{"compound": "V2Fe3Ge", "space_group": "P63/mmc", "system": "neutral V vacancy, 36-atom cell", "method": "BEEF-vdW", "remark": "doubtful", "density of states within about 0.4 eV of the Fermi level [states/eV per atom]": 1.038, "spin polarisation near the Fermi level [%]": 9.99, "net spin moment of the cell [μB]": 28.35, "largest spin moment on one atom [μB]": 1.770}
{"compound": "Bi2SSe2", "system": "2D sheet", "method": "WC", "remark": "doubtful", "ionization potential [eV]": 6.2}
{"compound": "trigonal ordered TaMoS1.5Se2.5", "space_group": "P3m1", "method": "optB88-vdW", "density of states within about 0.4 eV of the Fermi level [states/eV per atom]": 0.381}
{"compound": "trigonal V3Mo5N8", "space_group": "P-3m1", "system": "neutral Mo vacancy (site 3 of 3), 32-atom cell, from the pure elements", "method": "r2SCAN+SOC", "defect formation energy [eV]": 1.4}
{"compound": "orthorhombic ZrPt4Pd", "space_group": "Cmcm", "system": "(010) surface, 11.9 Å film", "method": "GGA-PBEsol", "surface energy [J/m²]": 2.5}
{"compound": "Co4Ga3Al", "space_group": "P4/mmm", "method": "SevenNet-0 (machine-learned potential)", "shear modulus (Hill average) [GPa]": 63.31, "Young's modulus (Hill average) [GPa]": 171.1, "elastic constant C11 [GPa]": 235.8, "elastic constant C12 [GPa]": 169.7, "elastic constant C13 [GPa]": 169.1, "elastic constant C33 [GPa]": 237.3}
{"compound": "orthorhombic diantimony trioxide", "space_group": "Pccn", "system": "(001) surface, 5.4 Å film", "method": "HSE06@PBE", "electron affinity [eV]": 5.1}
{"compound": "monoclinic Au3Al3SeS5", "space_group": "Cm", "method": "r2SCAN+SOC", "theoretical band gap [eV]": 1.8}
{"compound": "Sb4Te3", "space_group": "R-3m", "system": "(11-20) surface, 10.8 Å film", "method": "GGA-PBEsol", "surface energy [J/m²]": 0.5}
{"compound": "monoclinic HfMoSn2Se8", "space_group": "C2/m", "method": "rVV10", "remark": "not the ground state; without LO-TO splitting", "top optical phonon [cm⁻¹]": 209}
{"compound": "monoclinic Na7Ag5Sb4O16", "space_group": "P2", "method": "r²SCAN", "energy of formation [eV per atom]": -1.4}
{"compound": "monoclinic ordered InSe0.75S0.25", "space_group": "Pm", "method": "r2SCAN+D3(BJ)", "mean electron mass [electron masses]": 0.13}
{"compound": "tetragonal Zr2VMnGe2", "space_group": "P-4m2", "system": "(001) surface, 14.1 Å film", "method": "r²SCAN", "remark": "doubtful", "density of states within about 0.2 eV of the Fermi level [states/eV per atom]": 0.605, "spin polarisation near the Fermi level [%]": 21.43, "largest spin moment on one atom [μB]": 2.980}
{"compound": "MAX-phase Ti2AlN", "system": "Pt incorporated on the Al sublattice, 25% Pt", "method": "LDA", "density of states within about 0.4 eV of the Fermi level [states/eV per atom]": 0.509}
{"compound": "monoclinic ordered Sn0.4Ge0.6S0.2Se0.8", "space_group": "Cm", "method": "HSE06", "theoretical widest gap near the Fermi level [eV]": 0.235, "theoretical gap between filled and empty levels [eV]": 0.235}
{"compound": "rhombohedral V3PO7", "space_group": "R3m", "system": "(11-20) surface, 8.0 Å film", "method": "HSE06", "surface energy [J/m²]": 1.5}